Simulation summary

Task: estimate the PBEsol result for the point defect Ga_Al (site 1 of 4) in trigonal InAl₂N₃ (space group P3m1) (site fraction 1/12).
Answer: lattice constant a 3.248 Å, lattice constant c 15.91 Å, mean distance from the doped site to its 4 nearest neighbours 1.983 Å and change in volume per atom 0.445 %

Q: What does r2SCAN give for trigonal Ge₅Si (space group P-3m1)?
A: The lattice constant a is 3.963 Å and the lattice constant c is 19.65 Å.

Q: What does r2SCAN give for cubic Ti₆Ir₇Al₁₆ (space group Fm-3m)?
A: The lattice constant a is 12.08 Å.

Task: estimate the r2SCAN result for W2CuAl5 (space group P4/mmm).
Answer: lattice constant a 3.760 Å and lattice constant c 8.180 Å

Task: estimate the PBE result for CsCl-type LaZn (space group Pm-3m).
Answer: lattice constant a 3.762 Å, density 6.373 g/cm³, mean distance to the nearest neighbour 3.258 Å and shortest distance between two atoms 3.258 Å
When LaZn (Pm-3m) is measured, a = 3.75 Å (B2 (CsCl type)).

Task: estimate the rev-vdW-DF2 result for monoclinic SnGeSeTe (space group Pm).
Answer: lattice constant a 4.601 Å, lattice constant b 4.171 Å, lattice constant c 11.61 Å, density 5.933 g/cm³, mean distance to the nearest neighbour 2.734 Å and β of the conventional cell 90.57 °

Q: What does PBE give for the point defect Ta_Ti in trigonal TiNb₃Mo₂C₃ (space group P3m1) (site fraction 1/4)?
A: The lattice constant a is 3.099 Å, the lattice constant c is 14.55 Å, the mean distance from the doped site to its 3 nearest neighbours is 2.164 Å and the change in volume per atom is 0.314 %.

Task: estimate the PBEsol result for tetragonal Sr₂TiMnO₆ (space group P4/mmm).
Answer: lattice constant a 5.410 Å, lattice constant c 3.859 Å, density 5.500 g/cm³, mean distance to the nearest neighbour 2.060 Å and mean distance from Sr to its 12 nearest neighbours 2.713 Å